Relaxed structures from a DFT study of interstitial H near the interface of HfO2/SiO2 on Si(001) (model 2)

They can include metastable forms and reference structures, such as a clean host or a free molecule. Learned potentials proposed many of the starting structures, and made any amorphous part.

A periodic cell (H5Hf33O130Si122, charge +1), relaxed in r2SCAN:
290
Lattice="10.8885 0 0 0 10.8885 0 -0.2638 -0.329 39.0348" pbc="T T T"
O 7.942 7.999 0.184
O 2.737 8.06 0.242
O 2.649 2.578 0.339
Si 9.015 9.188 0.55
Si 7.344 1.64 0.622
Si 1.636 6.898 0.6
Si 1.559 1.428 0.74
Si 8.962 3.449 0.715
Si 6.835 6.903 0.703
Si 3.832 9.191 0.735
Si 3.72 3.715 0.811
Si 10.765 8.034 1.732
Si 5.451 2.53 1.846
Si 8.019 5.246 1.91
Si 10.757 2.54 1.956
Si 2.659 10.73 2.034
Si 8.08 10.771 2.027
Si 2.599 5.319 2.075
Si 5.353 8.048 2.09
Si 9.452 6.647 3.2
Si 4.08 1.21 3.307
Si 1.19 3.947 3.347
Si 6.682 3.923 3.319
Si 1.207 9.344 3.262
Si 9.503 1.155 3.384
Si 4.009 6.636 3.405
Si 6.69 9.449 3.398
Si 2.65 2.58 4.633
Si 8.101 8.012 4.627
Si 8.083 2.559 4.659
Si 5.352 5.256 4.727
Si 10.748 5.321 4.682
Si 2.59 8.015 4.663
Si 10.827 10.683 4.723
Si 5.336 10.765 4.762
Si 1.313 1.197 6.017
Si 9.413 3.932 6.039
Si 1.253 6.654 6.037
Si 6.736 6.651 6.017
Si 3.95 9.368 6.05
Si 6.73 1.231 6.066
Si 3.975 3.916 6.068
Si 9.436 9.344 6.058
Si 5.367 2.578 7.423
Si 10.815 2.56 7.361
Si 2.613 5.298 7.403
Si 8.065 5.293 7.403
Si 5.342 7.996 7.374
Si 10.798 7.995 7.418
Si 2.623 10.734 7.421
Si 8.072 10.729 7.403
Si 9.447 1.212 8.741
Si 1.261 3.924 8.749
Si 6.704 9.348 8.744
Si 4.007 1.198 8.753
Si 6.719 3.952 8.791
Si 9.43 6.637 8.764
Si 3.983 6.654 8.772
Si 1.258 9.366 8.78
Si 2.651 2.573 10.085
Si 8.128 2.6 10.126
Si 5.342 5.302 10.144
Si 10.773 5.267 10.115
Si 8.068 7.995 10.116
Si 5.353 10.71 10.098
Si 10.749 10.703 10.114
Si 2.63 8.022 10.153
Si 1.258 1.198 11.374
Si 6.754 1.185 11.394
Si 4.002 3.91 11.488
Si 1.221 6.634 11.463
Si 6.723 6.652 11.505
Si 9.39 9.347 11.515
Si 4.012 9.389 11.515
Si 9.464 3.954 11.567
Si 2.578 -0.103 12.774
Si 0.013 2.532 12.817
Si 5.432 2.508 12.768
Si 2.593 5.283 12.796
Si 8.028 10.752 12.845
Si 8.039 5.305 12.935
Si 5.416 8.05 12.876
Si 10.734 7.955 12.869
Si 9.485 1.192 14.123
Si 3.96 1.266 14.106
Si 4 6.637 14.097
Si 1.252 9.372 14.109
Si 6.713 3.824 14.249
Si 1.36 3.865 14.244
Si 6.66 9.495 14.333
Si 9.337 6.7 14.37
Si 4.949 4.912 15.331
Si 3.379 3.133 15.441
Si 10.522 4.935 15.395
Si 2.807 8.18 15.37
Si 8.363 2.664 15.544
Si 10.642 10.551 15.454
Si 4.869 10.554 15.554
Si 8.276 8.473 15.705
O 9.408 3.862 15.924
O 3.865 9.306 15.923
O 9.52 9.485 16.04
H 0.404 0.302 16.632
O 0.416 5.345 16.748
O 2.099 7.458 16.65
H 5.25 5.263 16.75
O 8.031 1.887 16.946
O 5.048 0.408 17.01
O 3.787 2.728 17.015
O 7.561 8.319 17.198
Si 1.178 6.489 17.527
Si 4.64 1.696 17.92
O 0.021 7.396 18.203
Si 7.593 1.458 18.444
O 7.561 10.708 18.533
O 6.075 2.07 18.627
O 2.105 5.649 18.57
Si 7.575 9.096 18.624
O 3.879 7.452 19.12
O 3.58 1.498 19.168
O 4.193 9.974 19.447
O 6.336 8.518 19.536
O 8.883 8.598 19.462
O 8.642 2.033 19.553
Si 10.35 7.912 19.608
Si 3.059 6.194 19.732
Si 4.766 8.547 19.911
Si 3.641 0.344 20.262
O 4.163 5.164 20.268
O 0.576 8.782 20.327
O 10.48 3.794 20.59
O 9.981 6.594 20.557
Si 9.65 2.387 20.799
O 6.775 5.803 20.762
O 2.232 -0.125 20.976
O 10.729 1.137 20.989
O 2.022 6.574 20.955
Si 5.416 5.113 21.284
O 4.572 0.714 21.52
O 4.271 8.372 21.472
O 5.581 3.564 21.677
Hf 8.261 6.722 21.665
Hf 1.96 8.523 21.745
O 6.989 10.493 21.738
Hf 0.251 5.253 21.812
Si 1.01 0.546 21.925
O 8.793 2.437 22.191
O 9.117 8.657 22.245
Si 5.696 0.246 22.534
O 6.832 7.971 22.644
Si 7.711 9.372 22.675
O 0.673 10.028 22.716
O 9.178 5.454 22.791
O 5.085 5.756 22.806
O 1.647 1.603 22.925
O 0.569 7.37 23.008
O 0.002 3.763 23.101
O 2.064 5.029 23.154
O 6.095 1.513 23.485
Hf 5.404 3.551 23.61
Hf 4.929 7.726 23.62
O 2.926 8.207 23.562
O 5.405 10.005 23.702
Hf 9.118 3.342 23.91
Hf 10.364 8.871 24.034
Hf 1.635 3.2 24.126
O 8.146 10.06 24.08
O 3.701 2.777 24.32
O 7.199 3.996 24.284
Hf 1.965 6.566 24.484
O 8.953 7.732 25.007
Hf 6.695 0.372 25.227
O -0.113 2.422 25.218
O 3.829 6.532 25.186
O 8.274 1.866 25.272
O 6.16 7.491 25.292
O 0.657 5.242 25.385
O 0.08 10.265 25.42
O 0.663 7.843 25.66
O 5.227 4.326 25.877
O 9.107 4.482 25.933
O 2.069 3.349 26.149
Hf 9.967 6.339 26.133
O 5.856 1.901 26.22
Hf 9.817 0.838 26.276
Hf 3.924 2.666 26.42
Hf 7.185 3.571 26.386
O 5.725 9.986 26.435
Hf 7.495 8.546 26.467
O 8.221 10.482 26.556
Hf 5.179 6.249 26.738
Hf 0.249 3.712 27.024
Hf 1.203 9.424 27.124
O 3.307 0.871 27.184
O 3.084 8.728 27.296
O 6.868 5.205 27.538
O 8.969 7.55 27.509
O 9.755 2.32 27.687
O 0.069 0.037 27.883
O -0.156 5.561 27.889
O 6.256 7.724 27.858
Hf 4.518 10.066 28.116
O 3.823 6.108 28.23
O 7.306 2.787 28.314
O 3.856 3.37 28.334
O 1.142 2.685 28.52
O 0.774 8.07 28.537
O 6.488 10.038 29.058
Hf 2.844 1.689 29.153
Hf 2.742 7.611 29.24
O 2.412 10.27 29.225
O 4.686 0.838 29.319
Hf 9.951 7.111 29.291
Hf 10.511 1.367 29.427
Hf 6.66 1.21 29.477
Hf 7.187 4.489 29.5
O 8.648 0.671 29.618
O 4.435 8.566 29.651
O 8.891 5.422 29.77
Hf 6.379 8.07 29.903
Hf 4.095 4.658 29.958
O 5.895 5.96 29.979
O 8.528 8.353 30.117
O 5.682 3.142 30.233
O 1.414 1.248 30.52
O 2.682 5.936 30.485
O 2.939 3.14 30.841
O 10.54 10.362 30.796
O 10.458 2.855 31.033
O -0.137 6.458 31.013
O 1.954 8.221 31.092
Hf 1.679 10.193 31.19
Hf 8.568 10.228 31.21
O 7.01 1.112 31.429
O 7.837 3.833 31.439
Hf 9.727 4.733 31.581
O 6.747 9.227 31.656
Hf 1.36 2.7 32.021
O 3.447 10.596 32.002
O 4.957 4.657 32.126
Hf 6.186 2.836 32.175
Hf 1.585 6.529 32.247
O 0.82 4.583 32.475
O 5.475 7.346 32.495
O 1.123 0.717 32.92
Si 4.792 5.967 33.088
Si 6.199 8.693 33.093
O 4.953 1.562 33.156
O 8.843 10.349 33.193
Si 4.242 0.127 33.331
O 9.012 5.394 33.289
O 3.243 6.247 33.329
O 0.605 7.584 33.592
O 5.225 9.791 33.762
O 7.425 8.411 34.123
Si 1.67 0.912 34.433
O 1.613 2.614 34.377
O 6.496 3.221 34.352
O 5.7 5.735 34.407
O 3.158 0.33 34.559
Si 8.552 9.54 34.569
H 5.956 2.476 34.672
Si 9.291 5.16 34.847
O 10.226 3.826 34.983
Si 0.051 7.664 35.094
O 9.925 8.924 35.19
Si 6.409 4.615 35.289
Si 0.834 3.572 35.529
O 10.04 6.388 35.535
O 0.761 0.398 35.644
O 7.917 4.943 35.678
O 1.649 4.922 35.752
O 7.891 10.4 35.793
O 1.337 7.567 36.107
O 5.47 4.312 36.533
Si 1.926 6.19 36.757
O 0.745 2.667 36.859
O 3.546 6.217 36.929
Si 0.227 1.13 37.005
O 9.513 1.087 37.057
Si 8.342 -0.02 37.282
Si 4.65 5.232 37.604
O 7.112 0.695 38.085
O 1.138 5.887 38.149
O 8.978 9.646 38.152
O 0.834 0.456 38.328
H 9.077 3.505 38.362
O 5.747 6.087 38.406
O 3.893 4.133 38.473
H 4.199 9.451 38.559

A periodic cell (H5Hf33O130Si122, net moment 1 μB), relaxed in r2SCAN:
290
Lattice="10.8885 0 0 0 10.8885 0 -0.2638 -0.329 39.0348" pbc="T T T"
O 7.928 8.004 0.185
O 2.726 8.067 0.246
O 2.639 2.586 0.339
Si 9.002 9.194 0.547
Si 7.333 1.644 0.619
Si 1.625 6.903 0.601
Si 1.547 1.435 0.733
Si 8.95 3.454 0.713
Si 6.82 6.908 0.699
Si 3.82 9.197 0.737
Si 3.709 3.723 0.813
Si 10.753 8.04 1.73
Si 5.442 2.536 1.844
Si 8.006 5.252 1.907
Si 10.746 2.547 1.953
Si 2.647 10.739 2.031
Si 8.07 10.777 2.026
Si 2.588 5.326 2.078
Si 5.343 8.054 2.091
Si 9.441 6.654 3.197
Si 4.07 1.218 3.304
Si 6.671 3.929 3.317
Si 1.178 3.953 3.347
Si 1.196 9.352 3.259
Si 9.493 1.163 3.383
Si 3.999 6.644 3.407
Si 6.681 9.456 3.397
Si 2.642 2.588 4.628
Si 8.093 8.02 4.623
Si 8.074 2.568 4.655
Si 5.344 5.265 4.725
Si 10.737 5.329 4.679
Si 2.58 8.025 4.66
Si 10.818 10.692 4.72
Si 5.327 10.773 4.759
Si 1.305 1.206 6.014
Si 9.404 3.941 6.036
Si 1.244 6.663 6.033
Si 6.728 6.66 6.014
Si 3.941 9.377 6.047
Si 6.722 1.24 6.062
Si 3.966 3.925 6.064
Si 9.427 9.353 6.054
Si 5.36 2.588 7.417
Si 10.808 2.571 7.354
Si 2.606 5.309 7.396
Si 8.058 5.304 7.397
Si 5.335 8.005 7.368
Si 10.791 8.005 7.411
Si 2.616 10.744 7.416
Si 8.065 10.738 7.396
Si 4.001 1.208 8.747
Si 9.441 1.222 8.734
Si 1.255 3.934 8.743
Si 6.698 9.358 8.738
Si 6.713 3.962 8.785
Si 9.423 6.648 8.76
Si 3.976 6.664 8.766
Si 1.252 9.374 8.772
Si 2.647 2.585 10.076
Si 8.123 2.611 10.116
Si 5.338 5.313 10.136
Si 10.768 5.279 10.107
Si 2.625 8.032 10.144
Si 8.061 8.006 10.109
Si 5.348 10.721 10.089
Si 10.744 10.713 10.103
Si 1.254 1.208 11.362
Si 6.749 1.197 11.384
Si 3.999 3.922 11.481
Si 1.216 6.647 11.456
Si 6.718 6.663 11.5
Si 4.007 9.399 11.506
Si 9.385 9.359 11.508
Si 9.459 3.966 11.558
Si 2.575 -0.091 12.762
Si 0.01 2.543 12.802
Si 5.43 2.521 12.759
Si 2.59 5.296 12.787
Si 8.023 10.767 12.835
Si 8.039 5.318 12.928
Si 10.73 7.968 12.861
Si 5.409 8.061 12.87
Si 9.482 1.208 14.111
Si 3.958 1.277 14.094
Si 3.991 6.65 14.094
Si 1.25 9.385 14.098
Si 6.713 3.836 14.241
Si 1.359 3.872 14.228
Si 6.656 9.508 14.321
Si 9.338 6.713 14.366
Si 4.946 4.923 15.322
Si 3.377 3.142 15.432
Si 10.532 4.948 15.386
Si 2.798 8.194 15.371
Si 10.639 10.566 15.44
Si 8.367 2.681 15.538
Si 4.867 10.568 15.546
Si 8.272 8.488 15.695
O 9.412 3.88 15.913
O 3.862 9.321 15.911
O 9.519 9.499 16.021
H 0.401 0.318 16.617
O 2.08 7.488 16.65
O 0.454 5.344 16.724
H 5.248 5.274 16.739
O 8.041 1.9 16.933
O 5.045 0.428 16.995
O 3.782 2.738 17.003
O 7.549 8.34 17.177
Si 1.188 6.49 17.534
Si 4.643 1.713 17.915
O 0.013 7.357 18.218
Si 7.6 1.476 18.437
O 7.548 10.728 18.509
O 6.082 2.097 18.603
O 2.141 5.659 18.554
Si 7.581 9.114 18.61
O 3.875 7.488 19.111
O 3.595 1.521 19.167
O 8.916 8.649 19.403
O 4.221 10.004 19.433
O 8.648 2.049 19.54
O 6.346 8.525 19.518
Si 10.345 7.913 19.616
Si 3.073 6.221 19.731
Si 4.776 8.571 19.907
Si 3.648 0.359 20.259
O 4.192 5.208 20.265
O 0.592 8.777 20.308
O 10.47 3.835 20.563
O 9.952 6.606 20.571
Si 9.649 2.427 20.796
O 6.797 5.819 20.8
O 2.228 -0.1 20.944
O 2.025 6.583 20.945
O 10.731 1.179 20.991
Si 5.421 5.15 21.313
O 4.571 0.714 21.527
O 4.287 8.401 21.464
O 5.558 3.592 21.686
Hf 8.273 6.717 21.743
O 6.988 10.484 21.69
Hf 0.264 5.267 21.822
Hf 1.956 8.537 21.755
Si 1.019 0.574 21.913
O 8.774 2.493 22.171
O 9.149 8.642 22.162
Si 5.719 0.237 22.516
Si 7.788 9.414 22.628
O 6.884 8.017 22.696
O 0.684 10.052 22.692
O 5.091 5.811 22.813
O 1.678 1.612 22.913
O 9.229 5.458 22.855
O 0.028 3.724 23.048
O 0.575 7.404 22.998
O 2.057 5.054 23.153
O 6.142 1.502 23.45
Hf 5.431 3.477 23.616
Hf 4.952 7.741 23.64
O 2.944 8.224 23.562
O 5.457 10.007 23.7
Hf 9.143 3.366 23.91
O 8.385 10.209 23.916
Hf 10.34 8.94 24.033
Hf 1.652 3.218 24.116
O 3.702 2.743 24.307
O 7.21 4.009 24.269
Hf 1.946 6.599 24.49
O 8.932 7.795 24.974
Hf 6.771 0.302 25.196
O -0.089 2.459 25.208
O 3.794 6.53 25.207
O 8.298 1.891 25.257
O 6.128 7.457 25.323
O 0.621 5.268 25.357
O 0.125 10.304 25.421
O 0.643 7.869 25.666
O 5.222 4.304 25.855
O 9.094 4.498 25.929
O 2.093 3.399 26.136
Hf 9.918 6.382 26.097
O 5.861 1.879 26.171
Hf 9.831 0.861 26.256
Hf 3.934 2.629 26.401
Hf 7.176 3.546 26.367
Hf 7.401 8.601 26.51
O 5.696 10.037 26.506
O 8.265 10.499 26.552
Hf 5.147 6.222 26.739
Hf 0.253 3.753 26.998
Hf 1.197 9.439 27.133
O 3.259 0.857 27.18
O 3.066 8.708 27.315
O 6.841 5.182 27.54
O 8.938 7.548 27.498
O 9.752 2.35 27.669
O 0.064 0.059 27.888
O -0.165 5.592 27.862
O 6.151 7.712 27.889
Hf 4.496 10.042 28.139
O 3.782 6.079 28.243
O 7.291 2.765 28.307
O 3.857 3.345 28.321
O 1.133 2.715 28.507
O 0.751 8.085 28.549
Hf 2.814 1.681 29.128
O 6.483 10.014 29.082
Hf 2.716 7.593 29.243
O 2.384 10.266 29.223
O 4.661 0.826 29.319
Hf 9.927 7.099 29.255
Hf 10.481 1.396 29.398
Hf 6.636 1.192 29.462
Hf 7.168 4.473 29.481
O 8.634 0.667 29.614
O 4.397 8.55 29.696
O 8.878 5.397 29.754
Hf 4.072 4.644 29.941
Hf 6.341 8.037 29.916
O 5.871 5.93 29.985
O 8.495 8.326 30.119
O 5.663 3.132 30.226
O 1.374 1.248 30.498
O 2.662 5.922 30.498
O 2.917 3.128 30.833
O 10.515 10.333 30.806
O 10.433 2.866 31.018
O -0.159 6.45 31
O 1.929 8.217 31.102
Hf 1.648 10.19 31.17
Hf 8.545 10.202 31.184
O 6.981 1.104 31.416
O 7.813 3.832 31.45
Hf 9.704 4.736 31.573
O 6.72 9.216 31.665
O 3.412 -0.271 31.998
Hf 1.335 2.698 31.999
O 4.928 4.638 32.132
Hf 6.171 2.826 32.158
Hf 1.557 6.523 32.237
O 0.792 4.576 32.476
O 5.455 7.327 32.495
O 1.09 0.73 32.913
Si 4.759 5.951 33.085
Si 6.166 8.682 33.094
O 4.948 1.55 33.182
O 8.813 10.333 33.181
Si 4.214 0.123 33.329
O 8.993 5.404 33.29
O 3.214 6.241 33.332
O 0.573 7.564 33.599
O 5.176 9.769 33.76
O 7.385 8.408 34.138
Si 1.643 0.917 34.422
O 1.597 2.617 34.382
O 6.466 3.209 34.351
O 5.66 5.725 34.414
O 3.125 0.326 34.558
H 5.873 2.477 34.612
Si 8.523 9.535 34.558
Si 9.264 5.158 34.844
O 10.203 3.826 34.986
Si 0.018 7.655 35.095
O 9.893 8.916 35.191
Si 6.38 4.6 35.279
Si 0.813 3.574 35.523
O 0.731 0.404 35.638
O 10.009 6.381 35.551
O 7.888 4.931 35.67
O 1.628 4.923 35.757
O 7.876 10.405 35.789
O 1.305 7.568 36.113
O 5.45 4.31 36.539
Si 1.903 6.192 36.754
O 0.724 2.674 36.86
O 3.525 6.223 36.931
Si 0.209 1.137 37
O 9.495 1.093 37.069
Si 8.325 -0.017 37.275
Si 4.633 5.238 37.598
O 7.096 0.694 38.087
O 1.126 5.89 38.155
O 8.962 9.649 38.15
O 0.823 0.463 38.324
H 9.066 3.514 38.362
O 5.729 6.097 38.404
O 3.88 4.147 38.481
H 4.188 9.456 38.561

A periodic cell (H5Hf33O130Si122, charge -1), relaxed in r2SCAN:
290
Lattice="10.8885 0 0 0 10.8885 0 -0.2638 -0.329 39.0348" pbc="T T T"
O 2.734 8.045 0.247
O 7.936 7.971 0.193
O 2.652 2.556 0.344
Si 1.64 6.876 0.611
Si 9.008 9.159 0.576
Si 7.331 1.611 0.66
Si 8.952 3.419 0.741
Si 6.831 6.867 0.701
Si 1.561 1.408 0.75
Si 3.728 3.691 0.818
Si 3.831 9.167 0.755
Si 10.764 8.005 1.746
Si 5.446 2.506 1.873
Si 8.012 5.221 1.927
Si 10.756 2.512 1.969
Si 2.656 10.707 2.048
Si 2.603 5.295 2.082
Si 5.354 8.014 2.095
Si 8.078 10.742 2.054
Si 9.45 6.62 3.215
Si 4.077 1.184 3.327
Si 6.678 3.9 3.341
Si 1.204 9.32 3.276
Si 9.505 1.13 3.404
Si 1.192 3.921 3.357
Si 4.008 6.612 3.419
Si 6.687 9.415 3.415
Si 2.65 2.557 4.641
Si 8.104 7.984 4.637
Si 8.084 2.535 4.667
Si 5.349 5.235 4.741
Si 10.749 5.294 4.69
Si 2.589 7.993 4.669
Si 10.829 10.658 4.737
Si 5.335 10.735 4.773
Si 1.315 1.176 6.029
Si 9.413 3.907 6.048
Si 1.254 6.631 6.044
Si 6.737 6.627 6.029
Si 6.731 1.207 6.073
Si 3.973 3.892 6.079
Si 3.947 9.342 6.061
Si 9.436 9.318 6.068
Si 10.817 2.538 7.362
Si 5.369 2.554 7.423
Si 2.613 5.275 7.403
Si 8.067 5.269 7.405
Si 5.342 7.971 7.376
Si 10.8 7.971 7.418
Si 2.625 10.711 7.424
Si 8.073 10.704 7.402
Si 9.449 1.189 8.74
Si 6.706 9.323 8.743
Si 4.011 1.175 8.755
Si 1.264 3.901 8.752
Si 6.723 3.926 8.792
Si 3.983 6.63 8.773
Si 9.432 6.614 8.765
Si 1.262 9.339 8.78
Si 2.657 2.553 10.075
Si 8.134 2.578 10.116
Si 10.776 5.245 10.107
Si 5.342 5.276 10.136
Si 2.635 8.001 10.144
Si 8.071 7.972 10.106
Si 5.356 10.686 10.088
Si 10.751 10.678 10.104
Si 1.262 1.177 11.361
Si 6.759 1.162 11.382
Si 4.004 3.886 11.484
Si 1.222 6.616 11.455
Si 6.726 6.63 11.494
Si 9.391 9.325 11.507
Si 4.015 9.368 11.507
Si 9.468 3.933 11.56
Si 5.437 2.484 12.748
Si 0.02 2.513 12.799
Si 2.595 5.261 12.777
Si 8.031 10.731 12.827
Si 2.582 10.764 12.755
Si 8.044 5.283 12.916
Si 10.734 7.936 12.851
Si 5.418 8.028 12.858
Si 3.966 1.243 14.088
Si 9.491 1.172 14.102
Si 4.001 6.617 14.078
Si 1.256 9.35 14.091
Si 1.373 3.841 14.228
Si 6.722 3.798 14.23
Si 6.665 9.472 14.315
Si 9.341 6.678 14.354
Si 4.956 4.891 15.304
Si 3.391 3.112 15.414
Si 10.532 4.913 15.374
Si 2.812 8.161 15.351
Si 10.645 10.529 15.43
Si 8.375 2.646 15.522
Si 4.875 10.529 15.531
Si 8.282 8.453 15.685
O 9.421 3.84 15.916
O 3.869 9.286 15.915
O 9.525 9.467 16.03
H 0.406 0.282 16.609
O 2.106 7.443 16.639
H 5.265 5.247 16.722
O 0.418 5.333 16.732
O 8.045 1.87 16.93
O 5.065 0.384 16.991
O 3.803 2.707 16.995
O 7.568 8.304 17.185
Si 1.186 6.471 17.514
Si 4.655 1.674 17.896
O 0.036 7.378 18.203
Si 7.61 1.445 18.428
O 7.578 10.695 18.524
O 6.088 2.049 18.611
O 2.113 5.63 18.559
Si 7.584 9.082 18.609
O 3.594 1.475 19.146
O 3.899 7.418 19.105
O 8.892 8.582 19.448
O 4.176 9.944 19.417
O 8.66 2.024 19.536
O 6.339 8.512 19.522
Si 10.359 7.898 19.604
Si 3.064 6.174 19.724
Si 4.766 8.528 19.896
Si 3.643 0.319 20.238
O 4.161 5.144 20.276
O 0.583 8.769 20.326
O 10.496 3.79 20.585
O 9.986 6.581 20.552
Si 9.662 2.385 20.791
O 6.773 5.79 20.768
O 2.026 6.562 20.944
O 2.237 -0.132 20.964
O 10.741 1.133 20.989
Si 5.413 5.102 21.297
O 4.588 0.678 21.488
O 4.268 8.361 21.455
O 5.579 3.551 21.682
Hf 8.267 6.709 21.664
O 7.003 10.462 21.722
Hf 0.262 5.251 21.823
Hf 1.967 8.507 21.751
Si 1.022 0.539 21.924
O 8.795 2.438 22.173
O 9.128 8.637 22.237
Si 5.709 0.216 22.51
O 6.842 7.952 22.647
Si 7.725 9.351 22.672
O 0.685 10.021 22.716
O 9.191 5.445 22.783
O 5.086 5.747 22.813
O 1.668 1.596 22.918
O 0.583 7.364 23.008
O 0.012 3.751 23.097
O 2.06 5.035 23.165
O 6.107 1.492 23.444
Hf 5.426 3.509 23.617
Hf 4.942 7.704 23.643
O 2.941 8.194 23.563
O 5.414 9.99 23.688
Hf 9.125 3.333 23.907
Hf 10.373 8.862 24.048
Hf 1.642 3.192 24.128
O 8.16 10.052 24.068
O 3.701 2.807 24.322
O 7.209 4.001 24.273
Hf 1.982 6.567 24.51
O 8.953 7.715 24.984
Hf 6.692 0.371 25.215
O -0.108 2.402 25.205
O 3.847 6.527 25.209
O 8.276 1.863 25.251
O 6.167 7.495 25.3
O 0.673 5.253 25.412
O 0.077 10.258 25.432
O 0.661 7.84 25.658
O 5.254 4.335 25.934
O 9.146 4.465 25.874
O 5.836 1.924 26.119
O 2.056 3.332 26.145
Hf 9.963 6.343 26.144
Hf 9.811 0.837 26.273
Hf 3.926 2.693 26.441
Hf 7.214 3.577 26.388
O 5.723 10.003 26.435
Hf 7.502 8.558 26.461
O 8.214 10.492 26.539
Hf 5.217 6.237 26.787
Hf 0.225 3.717 27.012
O 3.329 0.902 27.213
Hf 1.19 9.429 27.172
O 3.079 8.791 27.285
O 7.048 5.282 27.47
O 9.029 7.645 27.488
O 9.703 2.339 27.671
O 0.022 0.051 27.899
O 10.658 5.542 27.902
O 6.295 7.755 27.869
Hf 4.511 10.119 28.118
O 3.825 6.178 28.228
O 7.194 2.781 28.284
O 3.795 3.401 28.329
O 1.095 2.7 28.513
O 0.789 8.047 28.55
O 6.476 10.132 29.071
Hf 2.83 1.764 29.18
O 2.347 10.263 29.224
Hf 9.907 7.155 29.306
Hf 2.759 7.643 29.274
O 4.629 0.857 29.381
Hf 10.477 1.406 29.429
Hf 7.092 4.527 29.443
Hf 6.591 1.271 29.575
O 4.446 8.632 29.648
O 8.604 0.79 29.73
O 8.79 5.564 29.826
Hf 6.391 8.112 29.907
Hf 4.171 4.694 29.958
O 5.937 6.106 30.073
O 8.526 8.446 30.119
O 5.655 3.154 30.292
O 1.38 1.282 30.519
O 2.706 5.991 30.497
O 10.511 10.386 30.797
O 2.921 3.166 30.863
O 10.457 2.915 31.007
O -0.11 6.482 30.989
O 1.967 8.269 31.141
Hf 1.634 10.22 31.175
Hf 8.537 10.276 31.254
O 7.866 3.822 31.363
O 6.927 1.116 31.551
Hf 9.712 4.786 31.55
O 6.738 9.224 31.708
O 3.437 -0.208 31.999
Hf 1.343 2.739 32.017
O 4.993 4.686 32.163
Hf 1.602 6.532 32.24
Hf 6.316 2.951 32.253
O 0.798 4.607 32.487
O 5.413 7.366 32.587
O 1.072 0.724 32.915
Si 6.184 8.68 33.137
Si 4.776 5.963 33.162
O 8.856 10.341 33.232
O 8.988 5.376 33.279
Si 4.137 0.033 33.397
O 4.856 1.546 33.366
O 3.212 6.202 33.367
O 0.605 7.592 33.591
O 5.182 9.771 33.81
H 5.086 1.891 34.245
O 6.526 3.294 34.216
O 7.409 8.422 34.168
Si 1.579 0.896 34.437
O 1.599 2.592 34.4
O 5.644 5.76 34.503
O 3.043 0.233 34.599
Si 8.56 9.528 34.605
Si 9.255 5.133 34.843
O 10.204 3.802 34.976
Si 0.054 7.631 35.092
Si 6.406 4.537 35.233
O 9.923 8.89 35.218
Si 0.805 3.559 35.54
O 10.045 6.351 35.513
O 0.656 0.405 35.645
O 7.897 4.945 35.691
O 1.638 4.893 35.764
O 7.904 10.391 35.828
O 1.342 7.531 36.109
O 5.483 4.239 36.519
Si 1.936 6.157 36.765
O 0.713 2.663 36.877
O 3.555 6.164 36.935
Si 0.185 1.132 37.036
O 9.476 1.095 37.137
Si 8.322 -0.036 37.327
Si 4.679 5.169 37.579
O 7.077 0.651 38.126
O 1.145 5.865 38.16
O 8.973 9.627 38.182
O 0.838 0.444 38.329
H 9.061 3.486 38.39
O 5.761 6.037 38.399
O 3.917 4.091 38.477
H 4.199 9.433 38.581
